Simulation summary

[HSE06] GdOH [#129]: C44 = 90.77 GPa, maximum local spin moment = 6.942 Bohr magnetons, Poisson's ratio (Voigt–Reuss–Hill average) = 0.230, polycrystalline P-wave velocity = 5.514 km/s, polycrystalline transverse sound velocity = 3.264 km/s, θD^el = 479.6 K
[SevenNet-0 (machine-learned potential)] ErSeF [#129]: C44 = 34.14 GPa, Poisson's ratio (Voigt–Reuss–Hill average) = 0.317, polycrystalline P-wave velocity = 4.015 km/s, polycrystalline transverse sound velocity = 2.079 km/s, θD^el = 266.8 K